{"formula": "m-HfO2(-111) with surface hydroxyls present as bridging OH (2.3 nm⁻²) and terminal OH (2.3 nm⁻²)", "case": "Mo(CO)6 adsorbed, simulation cell cross-section 1.31 nm²", "xc": "r²SCAN+rVV10", "nearest-neighbour distance from the molecule's O to surface Hf [Å]": 2.56, "total Bader charge of the adsorbed molecule [e]": -0.02}